Sn$_2$Ge$_2$HfSi$_3$O$_{16}$ (space group Pmm2); DFT-r2SCAN (remark: doubtful: the cell and its end members may not have kept one structure); energy of mixing from SnGeSi2O8 and SnGeHf2O8 in the Imm2 structure 42.78 meV/atom